Computed values

| Crystal | Symmetry | Case | experiment | Functional | Remark | Result |
|---|---|---|---|---|---|---|
| CuSe | #129 | biaxially strained by +1.6% in the (001) plane | unstrained CuSe (klockmannite, P63/mmc): density 6.122 g/cm³ (298 K, X-ray density) | PBE+D3(BJ) | - | lattice constant a 3.768 Å; c-axis lattice parameter 5.164 Å; density 6.454 g/cm³; average nearest-neighbour interatomic distance 2.427 Å; minimum distance from Cu to its nearest neighbors 2.427 Å; first-shell Cu bond distance (max.) 2.665 Å |
| ScGe2SbTe5 | P3m1 | +0.5% biaxial strain in the (0001) plane | - | rev-vdW-DF2 | - | hole conductivity effective mass (directional harmonic mean) 0.128 m_e; ΔE vs. the undeformed cell 0.331 meV per atom; average in-plane stress (σ_xx + σ_yy)/2 (tensile > 0) 0.399 GPa |
| HfSnZn2O6 | #146 | - | - | PBEsol | doubtful | hole conductivity effective mass (directional harmonic mean) 4.591 m_e |
| Zn2AuNiGe2 | #160 | - | - | PET-OMat-S (machine-learned potential) | - | E_f -0.13 eV per atom |